Simulation summary

According to HSE, ordered LaSb0.2P0.8 (Immm, orthorhombic) has a D(E) averaged from about 0.2 eV below to about 0.2 eV above EF of 0.049 states/eV per atom. According to SevenNet-0 (machine-learned potential), LiNO3 (R32, rhombohedral) has a minimum optical phonon frequency ω_min at the Γ point (imaginary modes negative) of 145.6 1/cm. At the GGA-PBEsol level, AgAu4Ti (C2/m, monoclinic) shows a volumetric mass density of 15.65 g/cm3, an average nearest-neighbor distance of 2.800 Å, a unit-cell parameter a of 4.884 Å, a lattice parameter b of 8.534 Å, a c-axis lattice parameter of 4.904 Å and a lattice angle β of the conventional cell of 101.5 deg. According to GGA-PBEsol, ZrSiC2 (P6_3mc, hexagonal) (remark: without LO-TO splitting) has a highest-frequency Γ mode without LO–TO splitting of 820 1/cm.